{"compound": "Cu2ZnSiS3Te", "space_group": "No. 1", "method": "r2SCAN", "conduction-band effective mass [mₑ]": 0.25}
{"compound": "Cu2STe", "space_group": "R3m", "system": "at 1.5 GPa", "method": "r2SCAN", "a [angstrom]": 3.738, "lattice parameter c [angstrom]": 60.14, "calculated density [g cm⁻³]": 5.888, "average distance from each atom to its closest neighbor [angstrom]": 2.309, "shortest S–neighbor distance in the first coordination shell [angstrom]": 2.183, "longest center-to-vertex distance in the S coordination polyhedron [angstrom]": 2.260}
{"compound": "YFeIrSi2", "space_group": "No. 119", "method": "MACE-MPA-0 (machine-learned potential)", "lowest q = 0 optical phonon frequency ν_opt (minus sign if imaginary) [cm⁻¹]": 126.2}
{"compound": "KIn3As2Se2", "space_group": "P-4m2", "method": "LDA", "remark": "doubtful: the gap is so narrow that the bands may be inverted", "reciprocal of the direction-averaged inverse hole effective mass [mₑ]": 0.541}
{"compound": "C6H14P4O4Te2", "space_group": "No. 2", "system": "biaxially strained by -2.4% in the (001) plane", "method": "HSE06+D3(BJ)", "conduction-band effective mass [mₑ]": 0.74}
{"compound": "Hf5Bi4", "space_group": "No. 87", "system": "biaxially strained by -1.6% in the (001) plane", "method": "MACE-MPA-0 (machine-learned potential)", "volume [Å³/atom]": 26}
{"compound": "Bi2Ge2S7", "space_group": "No. 12", "method": "r2SCAN", "median optical transition energy [eV]": 3.632}
{"compound": "ZnY2SnN4", "space_group": "I-42m", "method": "MS0", "reciprocal of the direction-averaged inverse hole effective mass [mₑ]": 1.048}
{"compound": "Bi3Se4", "space_group": "No. 166", "system": "pressurized to 1 GPa", "method": "LDA", "N(E) within ~0.2 eV of EF [states/eV per atom]": 0.395}
{"compound": "ZrNbTa2Ge2", "space_group": "No. 99", "method": "PET-OMat-S (machine-learned potential)", "stiffness matrix element C44 [GPa]": 61.73, "ν (Hill average)": 0.373}
{"compound": "ordered Cd0.25Zn0.75Se0.75Te0.25", "space_group": "No. 44", "method": "HSE06", "relative energy vs. R3m ordering [meV atom⁻¹]": 2.377}
{"compound": "PbSrSn2O6", "space_group": "P4/mmm", "system": "at 6 GPa", "method": "r2SCAN", "a [angstrom]": 4.029, "lattice parameter c [angstrom]": 8.060, "calculated density [g cm⁻³]": 7.971, "average distance from each atom to its closest neighbor [angstrom]": 2.179, "average of the 6 shortest interatomic distances from the Sn site [angstrom]": 2.015}
{"compound": "Al6MoO12", "space_group": "No. 148", "method": "r2SCAN", "volume [Å³/atom]": 9}
{"compound": "NbW", "space_group": "No. 129", "method": "r2SCAN", "N(E) within ~0.4 eV of EF [states/eV per atom]": 0.663}
{"compound": "Ti2ZnO", "space_group": "No. 63", "method": "N12", "calculated band gap [eV]": 0.0}
{"compound": "Ni5Cu3", "space_group": "R-3m", "method": "PBEsol", "a [angstrom]": 4.938, "lattice parameter c [angstrom]": 12.14, "calculated density [g cm⁻³]": 9.412, "average distance from each atom to its closest neighbor [angstrom]": 2.469}
{"compound": "ordered GeS0.2Te0.8", "space_group": "No. 12", "method": "HSE06", "calculated band gap [eV]": 0.5}
{"compound": "NbPtS2Se2", "space_group": "No. 6", "system": "pressurized to 1 GPa", "method": "rev-vdW-DF2", "N(E) within ~0.2 eV of EF [states/eV per atom]": 0.502}
{"compound": "Zr8W", "space_group": "I4/mmm", "system": "+1% biaxial strain in the (001) plane, other dimensions held", "method": "r2SCAN", "average distance from each atom to its closest neighbor [angstrom]": 2.982, "shortest Zr–neighbor distance in the first coordination shell [angstrom]": 2.894, "longest center-to-vertex distance in the Zr coordination polyhedron [angstrom]": 3.821}
{"compound": "MgCdZn5O7", "space_group": "No. 160", "method": "PET-MAD-S 1.6 (machine-learned potential)", "volume [Å³/atom]": 12}
{"compound": "TiVO4", "space_group": "No. 109", "system": "uniaxially strained by +1% along [100]", "method": "PBEsol", "magnetic moment per atom [μB per atom]": 0.2}
{"compound": "Mg3MnO4", "space_group": "No. 47", "system": "biaxially strained by -1.6% in the (010) plane", "method": "r2SCAN", "maximum local spin moment [μ_B]": 4.297, "atomic orbital magnetic moment (most magnetic element) [μ_B]": 0.002, "strain energy per atom [meV atom⁻¹]": 5.073, "average in-plane stress (tensile positive) [GPa]": -5.437}
{"compound": "cubic Hf3N4", "space_group": "I-43d", "system": "+3% biaxial strain in the (110) plane, other dimensions held", "method": "GW (G₀W₀@PBEsol)", "calculated band gap [eV]": 1.7, "measured": "unstrained Hf3N4 (cubic (c-Hf3N4), I-43d): band gap = 1.8 eV"}
{"compound": "TiSi2O6", "space_group": "No. 5", "system": "uniaxially strained by +3.6% along [010]", "method": "rigid-ion Morse (force field)", "volume [Å³/atom]": 15}